Simulation summary

formula, space group, system, method, remark, result
GeSi2C3, I-4m2, fixed PbSi2C3 cell, PET-OMat-S (machine-learned potential), -, lowest optical phonon at the zone centre (negative if imaginary) 216.4 cm⁻¹
CoPdCu, P-3m1, -, EAM (force field), -, elastic constant C44 41.38 GPa; Poisson's ratio (Hill average) 0.361; longitudinal speed of sound in a polycrystal 4.693 km/s; transverse speed of sound in a polycrystal 2.191 km/s; elastic Debye temperature 313.7 K
B3N2P, P3m1, -, GFN1-xTB (tight binding), -, computed band gap 1.8 eV
TaV2MoCN3, P3m1, under biaxial strain of +2.4% in the (0001) plane, BLYP, -, density of states at the Fermi level 0.369 states/eV per atom
Pb3ZrSn2O9, P4mm, fixed Pb3ZrTi2O9 cell, DFT-PBEsol, -, hole mass (harmonic mean over directions) 0.683 m_e
Ga5Al5C6As2, P3m1, under biaxial strain of +1% in the (0001) plane, DFT-PBEsol, doubtful, energy relative to the unstrained cell 2.240 meV/atom
SnSi3, P-4m2, on the lattice of GeSi3, GFN1-xTB (tight binding), -, elastic constant C11 155.6 GPa; elastic constant C12 80.11 GPa; elastic constant C13 99.52 GPa; elastic constant C33 140.8 GPa; elastic constant C44 -25.88 GPa
hexagonal lanthana, P-3m1, "(0001) in-plane biaxial strain of -2.4%, no out-of-plane cell relaxation", DFT-PBEsol, -, "energy relative to the unstrained cell 21.97 meV/atom; mean in-plane stress, positive in tension -9.446 GPa"